DFT results

Task: estimate the ωB97M-V//ωB97X-D3(BJ) result for gaseous Ir(CH3CH(CH3)O)Cl2 (remark: strong spin-orbit coupling is left out).
Answer: spin-splitting energy E(S = 1) − E(S = 0) 16.6 kJ mol⁻¹

Q: What does DFT-r2SCAN give for an added fluorine atom in amorphous W2C (in one cell, at the most stable site, with nearby atoms W 2.21, W 2.25, W 2.39, C 2.50, W 2.62, W 2.79 Å away) (remark: a most stable site has a host atom moved to another place, and a lower one may have been missed; a learned potential made the glass)?
A: The atoms-in-molecules (AIM) net charge on the F atom is -0.81 e, the approximate volume change per added F atom is 8.7 Å³ and the Δr_max over all host atoms (found for C) is 2.18 Å.

Q: What does rev-vdW-DF2 give for an ordered monolayer of the alcohol C12H26O (R-OH → RO* + H*, R = dodecyl, H* on a surface anion) on adsorbate-free RuO2(110) (2.55 molecules per nm², 1 per cell) (remark: not checked against measurements; r2SCAN+rVV10's magnetism here may be an artefact)?
A: The substrate work function before coating is 5.70 eV.

Q: What does HSE06-D3(BJ)//r2SCAN+rVV10 give for the reaction O-H* + TiCl4 → O-TiCl3* + HCl (first ligand exchange) on amorphous HfO2 surface with 6.7 OH groups per square nanometer (1.19 nm² cell) (remark: r2SCAN+rVV10 missed its lab check on barriers; a higher saddle may lie on the way; a lower path may exist; no saddle was found; one patch of a glass that a learned potential made)?
A: The reaction barrier with respect to the adsorbed initial state is 1.28 eV.